DFT results

MgCu2-type LuAl2 was studied in r²SCAN, where its density of states within about 0.2 eV of the Fermi level equals 0.561 states/eV per atom.
Al6 Cu2 Rh1 (C2/m, monoclinic) was studied in GGA-PBEsol, where its density of states within about 0.2 eV of the Fermi level equals 0.289 states/eV per atom.
Within TPSS, Bi1 O6 Pb2 V1 (P4/mmm, tetragonal) (remark: not the ground state) is found to have a density of states within about 0.2 eV of the Fermi level of 0.072 states/eV per atom, a spin polarisation near the Fermi level of 30.52 % and a largest spin moment on one atom of 0.947 μB.
Within PBEsol+SOC, C1 In1 (Fm-3m, cubic) (lattice fixed to that of InN) is found to have a density of states within about 0.2 eV of the Fermi level of 0.481 states/eV per atom and a mean Fermi velocity of 8.172 10⁵ m/s.
Within optB86b-vdW, Co1 Mn1 O6 Y2 (P-6m2, hexagonal) (+2% biaxial strain parallel to (11-20)) (remark: not the ground state) is found to have a density of states within about 0.2 eV of the Fermi level of 0.413 states/eV per atom, a spin polarisation near the Fermi level of -69.23 % and a largest spin moment on one atom of 3.497 μB.
Ag2 Sc1 (I4/mmm, tetragonal) was studied in LAK, where its density of states within about 0.2 eV of the Fermi level equals 0.348 states/eV per atom and its mean Fermi velocity equals 5.771 10⁵ m/s.
ordered CuCoAs0.5Sb0.5 (P4mm, tetragonal) was studied in DFT-LDA, where its density of states within about 0.2 eV of the Fermi level equals 0.824 states/eV per atom, its spin polarisation near the Fermi level equals 8.35 % and its largest spin moment on one atom equals 0.128 μB.
Within GGA-PBE, Mo1 Re1 S4 (P-6m2, hexagonal) (lattice fixed to that of MoReSe4) is found to have a density of states within about 0.2 eV of the Fermi level of 0.471 states/eV per atom.
ordered Ba0.25Sr0.75 (Fm-3m, cubic) was studied in r²SCAN, where its density of states within about 0.2 eV of the Fermi level equals 1.417 states/eV per atom, its mean Fermi velocity equals 2.572 10⁵ m/s, its shear modulus (Hill average) equals 6.03 GPa, its Young's modulus (Hill average) equals 15.31 GPa, its elastic constant C11 equals 14.05 GPa and its elastic constant C12 equals 9.54 GPa.
Within PW91, TiTaN (Cmmm) (+3.6% shear strain between [100] and [001]) is found to have a density of states within about 0.2 eV of the Fermi level of 0.554 states/eV per atom, an energy relative to the unstrained cell of 7.190 meV/atom and a shear stress of 4.851 GPa.
orthorhombic IrSi (P = 5 GPa) was studied in r²SCAN, where its density of states within about 0.2 eV of the Fermi level equals 0.335 states/eV per atom.
Within GGA-PBE, Mo1 Nb1 S2 Se2 (P3m1, trigonal) ((0001) plane strained biaxially by +1.6%, remaining dimensions unchanged) is found to have a density of states within about 0.2 eV of the Fermi level of 0.486 states/eV per atom.
Pd1 Sn4 (Ccce, orthorhombic) (lattice fixed to that of AuSn4) was studied in TPSS, where its density of states within about 0.2 eV of the Fermi level equals 0.407 states/eV per atom.
Within GGA-PBEsol, rutile NbO2 is found to have a density of states within about 0.2 eV of the Fermi level of 0.502 states/eV per atom.
Within GGA-PBE, Ge2 O1 Te1 Zr2 (P4mm, tetragonal) (remark: doubtful) is found to have a density of states within about 0.2 eV of the Fermi level of 0.168 states/eV per atom.
ZrRuPtSi2 (I-4m2) (on the lattice of ZrRuNiSi2) was studied in GGA-PBE, where its density of states within about 0.2 eV of the Fermi level equals 0.356 states/eV per atom, its Drude plasma energy (mean over directions) equals 5.305 eV, its Drude plasma energy (in the basal plane) equals 4.521 eV, its Drude plasma energy (along c) equals 6.599 eV, its resistivity times mean free path, ρλ (mean over directions) equals 11.84 10⁻¹⁶ Ω m² and its resistivity times mean free path, ρλ (in the basal plane) equals 15.58 10⁻¹⁶ Ω m².
C1 Hf5 N4 (R-3m, rhombohedral) (+3% biaxial strain parallel to (0001)) was studied in GGA-PBEsol, where its density of states within about 0.2 eV of the Fermi level equals 0.296 states/eV per atom and its mean in-plane stress, positive in tension equals 14.63 GPa.
Within PW91, C1 Hf1 Ta1 W1 (P-6m2, hexagonal) is found to have a density of states within about 0.2 eV of the Fermi level of 0.894 states/eV per atom.
Nb1 Si4 Ti3 (Pm, monoclinic) was studied in GGA-PBE, where its density of states within about 0.2 eV of the Fermi level equals 0.485 states/eV per atom.
ordered Ta0.5Nb0.5NiAl2 (Cm, monoclinic) was studied in LAK, where its density of states within about 0.2 eV of the Fermi level equals 0.706 states/eV per atom.
Within GGA-PBEsol, Ba2PbSnO6 (P4/mmm) (-2.25% biaxial strain in the (001) plane, other dimensions held) is found to have a density of states within about 0.2 eV of the Fermi level of 0.019 states/eV per atom, an energy relative to the unstrained cell of 17.14 meV/atom and a mean in-plane stress, positive in tension of -8.384 GPa.
Within GGA-PBEsol, Hf2 N4 Nb1 V1 (C2/m, monoclinic) (uniaxial strain ε = +1.6% along [010]) is found to have a density of states within about 0.2 eV of the Fermi level of 0.401 states/eV per atom, a spin polarisation near the Fermi level of -1.49 %, a largest spin moment on one atom of 0.495 μB, an energy relative to the unstrained cell of 2.952 meV/atom and a uniaxial stress, positive in tension of 5.634 GPa.
In4N3As (Amm2) (+2% biaxial strain in the (010) plane) was studied in DFT-LDA, where its density of states within about 0.2 eV of the Fermi level equals 0.113 states/eV per atom, its energy relative to the unstrained cell equals 7.674 meV/atom and its mean in-plane stress, positive in tension equals 3.402 GPa.
bcc Fe (Im-3m, cubic) was studied in GGA-PBE, where its density of states within about 0.2 eV of the Fermi level equals 1.002 states/eV per atom, its mean Fermi velocity equals 3.750 10⁵ m/s, its spin polarisation near the Fermi level equals 29.79 % and its largest spin moment on one atom equals 2.311 μB. In the lab, it shows an ordered moment of 2.22 μB (bcc, for Fe, polarised neutron diffraction).
Within DFT-LDA, B1 Re3 (Cmcm, orthorhombic) is found to have a density of states within about 0.2 eV of the Fermi level of 0.558 states/eV per atom.
C2 Ge1 In4 (R3m, rhombohedral) was studied in DFT-LDA, where its density of states within about 0.2 eV of the Fermi level equals 0.320 states/eV per atom.
Within revPBE, Fe1 Ni1 Pt2 (P4/mmm, tetragonal) (under +1.5% shear between [100] and [001]) is found to have a density of states within about 0.2 eV of the Fermi level of 0.785 states/eV per atom, a mean Fermi velocity of 3.678 10⁵ m/s, a spin polarisation near the Fermi level of -54.70 % and a largest spin moment on one atom of 3.258 μB.
Within GGA-PBEsol, a nanosheet of Mo1 Se1 Te3 V1 (strained +1.2% along both in-plane axes) is found to have a density of states within about 0.2 eV of the Fermi level of 0.556 states/eV per atom, a spin polarisation near the Fermi level of -20.42 %, a largest spin moment on one atom of 0.625 μB, an energy relative to the unstrained cell of 2.508 meV/atom and a mean in-plane stress, positive in tension of 1.076 N/m.
Co1 Ni1 Se2 (P-3m1, trigonal) (P = 2.5 GPa) was studied in GGA-PBE, where its density of states within about 0.2 eV of the Fermi level equals 0.817 states/eV per atom and its mean Fermi velocity equals 3.337 10⁵ m/s.
Within GGA-PBE, PtLi4 (Im-3m) is found to have a density of states within about 0.2 eV of the Fermi level of 0.225 states/eV per atom.
Within GGA-PBE, Ag3Zn3Sn2 (Pmm2) is found to have a density of states within about 0.2 eV of the Fermi level of 0.319 states/eV per atom.
3R-NbS2 (under +2.25% shear between [0001] and [11-20]) was studied in GFN1-xTB (tight binding), where its density of states within about 0.2 eV of the Fermi level equals 1.401 states/eV per atom, its mean Fermi velocity equals 1.171 10⁵ m/s, its energy relative to the unstrained cell equals -0.429 meV/atom and its shear stress equals -0.315 GPa.